DFT results

Formula & Space group & Theory & Median optical transition energy [eV] & Directional harmonic mean hole mass ⟨1/m$_h$*⟩⁻¹ [mₑ] \\
\hline
K6OSe2 & P-3m1 & DFT-PBEsol & 5.377 & 1.221 \\